Computed values

formula & symmetry & case & functional & remark & effective mass of electrons [m_e] & expt. \\
\hline
AlNbO4 & P-4m2 & at 20 GPa & optB86b-vdW & doubtful & 0.73 & - \\
Ba$_3$Hf$_2$SnO$_9$ & Cmmm, #65 & at 10 GPa & DFT (PBE) & - & 0.56 & - \\
NaAlTe2 & I4/mcm & +1.5% uniaxial strain along [100] & SCAN & - & 0.31 & - \\
3R-MoS2 & R3m & - & vdW-DF-cx & doubtful: the differences between the cells may be largely numerical noise or rounding & 0.61 & MoS2 (P63/mmc): electron mass = 0.85 m_e (approximate, electron-doped surface layer, density of order 1e13 cm-2, ARPES) \\
Ca$_3$SiTe & P$\bar{6}$m2, #187 & - & r2SCAN meta-GGA & - & 0.35 & - \\
cubic RbPbCl$_3$ & - & at 2 GPa & vdW-DF2 & - & 0.25 & - \\
GaAl5P3As3 & P3m1 & -2% biaxial strain in the (0001) plane & DFT-LDA & - & 0.32 & - \\
Ca$_2$ZrTiO$_6$ & I4/m, #87 & - & DFT (PBEsol) & doubtful & 0.91 & - \\
CdZnTe2 & R3m & +2% uniaxial strain along [11-20] & DFT (PBE) & - & 0.06 & - \\
HfWO$_5$ & I4mm, #107 & - & r2SCAN meta-GGA & - & 0.48 & - \\
LaGaO$_3$ & Imma, #74 & +0.75% uniaxial strain along [001] & DFT (PBE) & - & 0.41 & - \\
CsKSnCl$_6$ & F$\bar{4}$3m, #216 & -2.4% uniaxial strain along [001] & MS2 & - & 0.57 & - \\
InAl2P3 & P3m1 & -3.6% biaxial strain in the (0001) plane, other dimensions held & DFT (PBE) & - & 0.33 & - \\
GaSc5N6 & P-6m2 & - & DFT-LDA & - & 0.49 & - \\
Mg4SnGeSi2O12 & P1 & +1% biaxial strain in the (100) plane & DFT (PBEsol) & - & 0.47 & - \\
Hf3S4Se2 & - & sheet & DFT (PBE) & doubtful & 0.41 & - \\
YLuSi$_2$O$_7$ & C2, #5 & +1.6% uniaxial strain along [001], other dimensions held & DFT (PBEsol) & - & 0.47 & - \\
β-quartz GeO$_2$ & P6$_2$22, #180 & at 4 GPa & DFT (PBE) & - & 0.41 & - \\
ordered In$_{0.75}$Ga$_{0.25}$S & P3m1, #156 & - & PBEsol+D3 & - & 0.14 & - \\
TiHfO4 & Cmmm & +1.6% biaxial strain in the (001) plane, other dimensions held & GLLB-SC & - & 1.24 & - \\
NaScSn$_2$O$_6$ & I$\bar{4}$2m, #121 & - & PW91 & - & 0.31 & - \\
Al$_4$PAs$_2$Sb & Pm, #6 & +2.4% uniaxial strain along [001], other dimensions held & DFT (PBEsol) & - & 0.22 & - \\
K$_3$LaCl$_6$ & Fm$\bar{3}$m, #225 & - & DFT (PBEsol) & - & 0.51 & - \\
ordered Ge$_{0.5}$Si$_{0.5}$O$_2$ & F$\bar{4}$3m, #216 & - & DFT (PBEsol) & - & 0.50 & - \\